Calculated properties

TiCoRhCu in No. 47 by DFT-r2SCAN => net magnetization 0.19 T, Fermi-level spin polarization -82 %
Fe₁₁Ti₅O₂₄ in No. 1 by r²SCAN+U => net magnetization 0.56 T
LiPa₂O₅ in No. 15 by DFT-r2SCAN => net magnetization 0.12 T, Fermi-level spin polarization 100 %
VWSe₂S₂ in No. 187 by r²SCAN+rVV10 => net magnetization 0.10 T